Computed values

When O vacancy with added Se near the amorphous SiO2/amorphous InGaZnO4 interface (model 2) (at a depth of 0.5 Å in amorphous InGaZnO4 from interface 1) is calculated with HISS (remark: one site in one model; shallow levels aren't counted; includes a wider rearrangement of the stack), the stable charge with the Fermi level at the VBM of amorphous InGaZnO4 is 2 e and the stable charge with the Fermi level at the CBM of amorphous InGaZnO4 is 0.00 e.